Calculated properties

Crystal & Symmetry & Case & Functional & Remark & Result \\
\hline
BP (F-43m) with Ge on 3.12% of the B sites (1.3×10²¹ cm⁻³) & - & periodic array of neutral dopants, at the undoped r2SCAN lattice, no spin-orbit coupling & HSE06 on r²SCAN geometries & this method missed its lab check & calculated change in E$_g$ with doping (host-like valence edge to host-like conduction edge) -0.122 eV \\
amorphous SiO$_2$ with 4.1 OH/nm² & - & band of the bend of CH bonded to two C and Hf (the 6th highest in wavenumber of 6 such; 3 modes per cell) at the reacting site after the step O-H* + (O)2Hf(C5H5)(NMe2)* → (O)3Hf(C5H5)* + HNMe2 (earlier: HfCp(NMe2)3 binds at O-H and loses NMe2 as HNMe2, then the grafted group loses NMe2 as HNMe2 to another O-H), in-plane cell area of 1.5 nm² & r²SCAN+rVV10 & such values missed their lab check in r2SCAN+rVV10; one small patch, and a learned potential made the glass; the product may have lower forms & intensity-weighted band centre (harmonic) 835 cm⁻¹; harmonic freq. (deuterated, H → D) 649 cm⁻¹ \\
bare (10$\bar{1}$0) face of GaN with +1.5% strain parallel to the surface & - & reaction NH3(g) → NH2* + H* (dissociative adsorption; NH2 goes to the Ga atom and H to the N atom) at two bonded surface atoms (bare Ga and bare N), A = 1.35 nm² per surface cell & r²SCAN+rVV10 & - & transition-state interatomic distance of the N–Ga bond made in the reaction 1.98 Å; transition-state interatomic distance of the H–N bond made in the reaction 1.40 Å; TS bond length of the N–H bond that is cleaved 1.27 Å; ν$_i$(TS), lower bound 1370 cm⁻¹ \\
exchange reaction CoCl$_2$(g) + Si$_2$H$_6$(g) → CoHCl(g) + SiH$_3$SiH$_2$Cl(g) & - & - & transition-state theory with Eckart tunneling on CCSD(T)//ωB97X-D3(BJ) & not checked against measurements; its basis overbinds saddles with such heavy atoms, so the barrier is probably too low & log10(k$_∞$/cm³ molecule⁻¹ s⁻¹) at 100 °C -20.8; log10(k$_∞$/cm³ molecule⁻¹ s⁻¹) at 200 °C -19.2; log10(k$_∞$/cm³ molecule⁻¹ s⁻¹) at 300 °C -18.2; log10(k$_∞$/cm³ molecule⁻¹ s⁻¹) at 400 °C -17.4 \\
monolayer hexagonal BN (h-BN), freestanding & - & recoil ejection of B from the surface, θ = 25° from the outward normal, φ random over open azimuths, highest atom B with 3 B-N surface bonds, 4.06 nm² cell, T = 0 K & RPBE on r²SCAN geometries & not checked against measurements & neutral B removal energy at frozen geometry 15.95 eV \\
amorphous In-Ga oxide (In:Ga = 1:2) & - & In atom (bonded to 5 O; to 6 O without the defect; 2.77 Å from the defect) at an O vacancy (charge 0; the missing O was bonded to 3 In and 1 Ga; nearest metals Ga at 1.8 Å, In at 2.0 Å, In at 2.0 Å, In at 2.8 Å and In at 3.6 Å) & r2SCAN meta-GGA & such values missed their lab check, which had only other elements; a learned potential made the glass & nuclear quadrupole interaction constant C_Q(¹¹⁵In) 265 MHz; asymmetry parameter of the nuclear quadrupole interaction 0.14 \\
gas-phase oxidative addition TaHCp2 + Si2H6 → TaH(SiH3)2Cp2 & - & - & ωB97X-D3(BJ) & - & Si···Si separation in the product (cleaved bond) 2.97 Å; residual Mayer bond order of the cleaved Si-Si bond in the product 0.15; Ta-Si distance of the shorter new bond in the product 2.58 Å; Mayer bond index of the shorter new Ta–Si bond in the product 0.89; Ta-Si distance of the longer new bond in the product 2.60 Å; Mayer bond order of the longer newly formed Ta-Si bond in the product 0.86 \\
silicon (100) surface in the 2×1 reconstruction with one fluorine atom bonded to each dimer atom & - & surface Si atom (bonded to F and 2 Si, and to C of the adsorbate; 1.4 Å below the adsorbate-free surface's top heavy atom; one of 2 alike) beside reacted CF2 (inserted into a surface Si-Si bond), coverage = 0.85/nm2 & r²SCAN ΔSCF on r²SCAN+rVV10 geometries & other products may be lower & Si 2p3/2 core-level binding energy (CLBE, from the surface's pre-adsorption vacuum level, aligned to one measured peak) 106.86 eV; silicon 2p3/2 core-electron binding energy shift (ΔCEBE) from the same level in the substrate 1.32 eV; Si 2p3/2 CLS in the initial-state approximation, relative to the substrate peak 0.66 eV; core-hole screening contribution to the Si 2p3/2 BE shift relative to the substrate signal 0.66 eV \\
reaction ScCp3(g) + SiHCl3(g) + 5/2 H2(g) → ScSi(s) + 3 CpH(g) + 3 HCl(g) & - & - & r²SCAN+rVV10//rev-vdW-DF2 & this method missed its lab check, putting depositions too far uphill & reaction energy from total electronic energies 4.22 eV; Gibbs free energy of reaction at 200 °C and 1 bar partial pressure of each gas 2.99 eV; Gibbs free energy of reaction at 300 °C and 1 bar partial pressure of each gas 2.71 eV; Gibbs free energy of reaction at 400 °C and 1 bar partial pressure of each gas 2.45 eV \\
the gas-phase ligand exchange SnH2(CH3)2 + AlH3 → SnH3(CH3) + AlH2(CH3) & - & - & ωB97X-D3(BJ) & - & reacting Sn-C bond length in reactant 1 2.13 Å; Mayer bond index for the Sn-C bond that reacts in the first reactant 1.03; first reactant's Hirshfeld charge on tin 0.43 e; internuclear distance of the reacting Al–H bond in the second reactant 1.59 Å; second-reactant Mayer bond order for the Al–H bond that undergoes reaction 0.95; Hirshfeld atomic charge q(Al) in the second reactant 0.49 e \\
perovskite BaTiO$_3$:La,Al (1 La_Ba + 1 Al_Ti per 8 f.u.) & - & one SQS realization, zero-stress geometry, s.g. R3m & DFT-LDA & not checked against measurements & calculated band gap 1.94 eV \\
the reaction Si2Cl6* → SiCl2SiCl3* + Cl* on Si-terminated tetragonal MoSi2(112) precovered with 3.0 (Cp) per nm² & - & 1.65 nm² cell & rev-vdW-DF2 & this method missed its lab check on clean surfaces' barriers; the layer rearranges into a higher form than its reference, and a lower one may exist; the search may have missed a lower arrangement of the layer; the clean surface's cell may differ in width; the clean surface's value is doubtful; it binds differently on the clean surface & ΔE$_{TS}$ relative to the clean surface (gas-phase reference for both) 0.66 eV \\
surface reaction MoO$_2$Br$_2$_ads → MoO$_2$Br_ads + Br_ads on Mo(110) with 14.3 × 10¹⁴ cm⁻² of preadsorbed Al & - & in-plane cell area 1.12 nm² & harmonic transition-state theory on RPBE//rev-vdW-DF2 & an adsorbed state may be short-lived; it may split as it lands; may be too fast, as any rise to the separated fragments isn't counted & log₁₀ of the forward rate constant k$_f$ (s⁻¹) at 200 °C 10.3; log₁₀ of the forward rate constant k$_f$ (s⁻¹) at 300 °C 10.7; log₁₀ of the forward rate constant k$_f$ (s⁻¹) at 400 °C 11.0 \\
amorphous HfO$_2$ with 6.7 F/nm² & - & ligand transfer F* + HI → I* + HF, which hands I to a top Hf atom (originally bonded to 5 F and 1 O), surface area of 1.19 nm² per cell & HSE06-D3(BJ)//r²SCAN+rVV10 & r2SCAN+rVV10 missed its lab check on barriers; one patch of a glass that a learned potential made; the barrier may be largely the molecule's release from another site; the saddle covers only part of the step; the surface is metastable, as it has a lower form & activation barrier relative to the adsorbed state 0.77 eV; energy of the TS referenced to the separated reactants 0.06 eV \\
tantalum mononitride & P$\bar{6}$2m, #189 & vacancy-assisted manganese migration, substituting for Ta, as a complex with a vacant Ta site & PBEsol on r²SCAN geometries & not checked against measurements; activation energies built on it missed their lab check & migration energy in the (001) plane 4.36 eV; upper bound on the barrier to 3D long-range migration, E$_m$ 4.61 eV; highest saddle-point energy for solute jumps, relative to the most stable solute–vacancy pair 1.47 eV \\
reaction Al(CH$_3$)$_3$* → Al(CH$_3$)$_2$* + CH$_3$* on Al/Cu-terminated η2-CuAl(001) (axes b < c < a) & - & - & rev-vdW-DF2 & this method puts whole depositions too far uphill & ΔE$_r$ (each adsorbed species calculated separately) -0.28 eV \\